| formula | system | theory | remark | coverage-induced change in adsorption energy from the clean surface (positive if weaker) [eV] |
|---|---|---|---|---|
| Ir(CH2CHCH2)3 on the (211) surface of iridium precovered with 7.7 oxygen atoms per nm² | slab area 1.82 × 10⁻¹⁴ cm² per cell | r2SCAN+rVV10//rev-vdW-DF2 | the same calculation in rev-vdW-DF2 missed its lab check on clean surfaces; it binds differently on the clean surface | 3.68 |
| NH2 on Ru(10-15) + 1.2 chd/nm² precoverage | 1.69 nm² cell, chd: 1,3-cyclohexadiene | r2SCAN+rVV10//rev-vdW-DF2 | the same calculation in rev-vdW-DF2 missed its lab check on clean surfaces; the clean surface's cell may differ in width | 0.17 |
| MoO2Cl2/Si-terminated Mo3Si(110) with an H precoverage of 14.8 nm⁻² | slab area 1.35 × 10⁻¹⁴ cm² per cell | optB88-vdW//rev-vdW-DF2 | the same calculation in rev-vdW-DF2 missed its lab check on clean surfaces; the layer rearranges into a higher form than its reference, and a lower one may exist; an adsorbed state may be short-lived; it may split as it lands | 0.72 |
| SiHI2 adsorbed on Si-terminated tetragonal WSi2(112) precovered with 12.9 O per nm² | 1.24 nm² cell | r2SCAN+rVV10//rev-vdW-DF2 | the same calculation in rev-vdW-DF2 missed its lab check on clean surfaces; the surface itself rearranges; an adsorbed state may be short-lived; may include a further rebuilding of the surface | 0.81 |